## (2×1)-reconstructed Si(100) carrying one H on every dimer atom, etch step (*Si)2(*SiH)SiH + Cl2(g) → (*Si)2SiHCl + *SiHCl (Cl2 breaking the Si-Si dimer bond), 1.18 nm^2 surface supercell
r²SCAN+rVV10 results
zero-point correction to the activation barrier (from the adsorbed state): -0.01 eV
zero-point correction to the transition-state energy (relative to the separated reactants): 0.00 eV
zero-point correction to the adsorption energy before reaction: 0.01 eV
zero-point correction to the reaction energy (from the separated reactants to the product): 0.06 eV